r2SCAN run on HfTi₁₀MnB₂₄ (112) (Cmmm) finished: E_surf = 3.22 J/m²
r2SCAN run on TiMnRu₂ (221) (Fm3̄m) finished: E_surf = 2.69 J/m²
r2SCAN run on V₈WGe (100) (I4₁/a) finished: E_surf = 2.63 J/m²
r2SCAN run on dirhodium trisulfide (Rh₂S₃) (R3̄c), (112̄3)-oriented surface finished: E_surf = 1.22 J/m²
r2SCAN run on TiTaOs₈ (102) (Pm) finished: E_surf = 2.96 J/m²
r2SCAN run on EuYBiAuO₆ (100) (P1̄) finished: E_surf = 0.73 J/m²
r2SCAN+rVV10 run on Na₆Cd₂O₂(O₂)₃ (0001) (P3m1) (remark: may be polar) finished: E_surf = 0.64 J/m²
r2SCAN run on Co2Rh (P63/mmc), (11-23) surface finished: E_surf = 2.51 J/m²